According to GGA-PBEsol, a neutral silicon vacancy defect (v$_\text{Si}$) (site 2 of 2) in α-trisilicon tetranitride in P31c, No. 159 (28-atom host supercell) has a total magnetic moment per cell of 4 μB. At the PBE+D3 level, a neutral Pb-on-Se antisite in Li4PbSe2I2 in P4/mmm (36-atom cell) shows a total magnetic moment per cell of 2 μB and a highest spin magnetic moment among all atomic sites of 1.107 μB.